Simulation summary

second transition state in the aqueous cleavage of the Zn-O bond of Zn(OH)(H2O)2-OIn(OH)2(H2O) (a cluster model of an oxide of In, Ga, Zn or Sn, such as IGZO or ITO) by HCl, 3 further explicit waters, etchant at 1 mol/L, its parts already together, a path on which the metal first binds the new group; at this point: Zn-O breaks / ωB97M-V/SMD//B3LYP-D4 / IAO partial charge of the central Zn 1.52 e / IAO charge on the leaving O -0.94 e
CH3C(O)CC(CH2)O on Ir(211) / r²SCAN+rVV10//rev-vdW-DF2 (remark: the same calculation in rev-vdW-DF2 missed its lab check) / reaction energy to form it from the gases CH4, H2O and H2 4.57 eV
SiO2/4H-SiC structure (polar faces) after nitridation, Si atom (bonded to 1 O at 1.65 Å and 3 C at 1.87 to 1.88 Å; 0.7 Å into the 4H-SiC from the interface at the Si face (0001) of 4H-SiC) in a stack / HSE06 ΔSCF (remark: atoms' shifts narrowly missed their lab check; one small model of the interface; the frozen core made Si's shifts 12% too large in test molecules) / Si 2p core-level shift with respect to the mean binding energy in the 4H-SiC interior 0.50 eV
surface reaction Al(CH3)3Cl_ads → Al(CH3)3_ads + Cl_ads on Al3Sc(111), Al/Sc termination / r²SCAN+rVV10//rev-vdW-DF2 (remark: this method puts whole depositions too far uphill; an adsorbate has partly split) / reaction energy for separately adsorbed reactants and products -0.45 eV
the reactant complex of the gas-phase ligand exchange SiCl(CH3)3 + AlH3 → SiH(CH3)3 + AlH2Cl, singlet / ωB97M-V//ωB97X-D3(BJ) (remark: not checked against measurements) / ΔH_298 with respect to the isolated reactants -45.9 kJ/mol
clean Cu(111) surface, reaction Ru(chd)(CO)3 → Ru(chd)(CO)2* + CO* (Ru(chd)(CO)3 = tricarbonyl(1,3-cyclohexadiene)ruthenium), cell footprint 0.88 nm², gas pressure set to 10 Pa / transition-state theory on optB88-vdW//r²SCAN+rVV10 (remark: r2SCAN+rVV10 missed its lab check on sticking probabilities; a lower, reacted state exists; with estimated vibrations) / Arrhenius parameter Ea for the rate constant from the adsorbed state at 250 °C 0.18 eV / log k (base 10, k in s⁻¹) for the surface reaction from the adsorbed state at 250 °C 11.2 / log10 of the back-reaction rate constant in s⁻¹ at 250 °C 3.8 / log10(forward TOF / s⁻¹) at 250 °C, without the back reaction 2.8
F2/Cu2O(111) adsorption system with a bare substrate, coverage 0.81 per nm², reacted: split into 2 × F (on Cu), 1 F-F bond opened / r²SCAN+rVV10 (remark: the gap nearly closes, so it's sensitive to the cell and method; distant slab atoms move, so it may depend on the cell's size; the surface is metastable, as it has a lower form) / net Bader charge on the adsorbate's original atoms -1.40 e / vacuum level shift upon adsorption 0.71 eV / absolute net spin population of the adsorbate from Hirshfeld analysis 0.08 Bohr magnetons
a-SiCN:H (39 at.% H, Si36N22C28H54), reaction Si-N + HF → Si-F + H-N of one molecule with one Si-N bond, at one 1.77 Å bond picked for a low transition state, with the attacked Si bonded to 1 H and 3 N, and the leaving N to 1 H and 2 Si at angles of 114° and 126° to the bond / r²SCAN on r²SCAN+rVV10 geometries (remark: the same calculation in r2SCAN+rVV10 missed its lab check on reaction energies; the glass is a bond-switching model) / E(product) − E(empty glass) − E(free molecule) -1.00 eV
Ru (P63/mmc), adsorbed atomic H on the (0001) surface, unreconstructed, with the A step (close-packed, with a square microfacet), on the vicinal (01-19) surface with terraces 10.5 Å wide on average, between A and B steps in turn, one H per 8.1 Å of step, with H at the step, bonded to 2 Ru of the step's edge and 2 Ru of the step's foot / DFT (PBEsol) / z − z(unrelaxed step edge) -0.56 angstrom / in-plane offset Δx from the unrelaxed step edge in the step-down direction 1.26 angstrom / minimum H-Ru distance 1.98 angstrom
a-InGaZnO (In:Ga:Zn = 3:1:1), Zn atom (bonded to 4 O at 1.95 to 2.09 Å), no defects, quench #4 / LAK on r²SCAN geometries (remark: such values missed their lab check; a learned potential made the glass) / ⁶⁷Zn quadrupole coupling constant (C_Q) 20.3 MHz
[Cr(NH3)4(H2O)2]3+ in water, quartet state, octahedral geometry / B3LYP-D4/C-PCM with no outer waters / harmonic frequency of the highest-energy normal mode 3794 cm⁻¹
orthorhombic Ru2 Si1 (Pnma, #62), randomly distributed Ru vacancies, c = 6.2/100 per lattice site, or 9% relative to Ru sites only / r²SCAN on PBEsol geometries / approximate Si share of the projected DOS at the Fermi level 1 % / approximate Ru share of the projected DOS at the Fermi level 99 %
SiBr(CH3)3 on W(110) / rev-vdW-DF2 (remark: this method missed its lab check) / binding energy to the surface (negative if bound) -0.77 eV / formation energy w.r.t. CH4(g) + SiH4(g) + HBr(g) + H2(g) -1.08 eV
one Sb adatom on unsupported graphene with a double vacancy whose 4 dangling bonds are each capped by one H / r²SCAN+rVV10 (remark: this method missed its lab check) / Eb at the lowest-energy site, relative to the free atom (positive = bound) 0.15 eV / energy at the top of the pass-through barrier, relative to the atom far from the sheet 2.61 eV / formation energy at the most stable site, referenced to bulk Sb 2.64 eV / formation energy of the pass-through transition state, referenced to bulk Sb 5.40 eV / lowest-energy-site energy with respect to an adatom on the pristine monolayer 0.02 eV / saddle-point energy for permeation through the sheet, relative to an adatom on the pristine sheet 2.78 eV
cubic titanium(III) nitride (Fm-3m, #225), diffusion of interstitial zinc / PBEsol on r²SCAN geometries (remark: not checked against measurements) / migration barrier in all three dimensions 1.35 eV / solution energy at the highest saddle point, relative to bulk Zn 10.55 eV
(001)-oriented tetragonal SrTiO3 with a clean TiO2-terminated surface, etch step *Ti + *OH + HCl(g) → *Ti-Cl + H2O(g) (HCl turning OH into H2O, with its Cl going to Ti; once the site has reacted with 1 HCl), simulation cell with a 1.21 nm² cross-section parallel to the surface / r²SCAN+rVV10 / Ti-Cl distance of the newly formed bond in the product 2.24 angstrom